HfNb2B4 (space group Immm) | PBEsol | density of states within about 0.4 eV of the Fermi energy: 0.176 states/eV per atom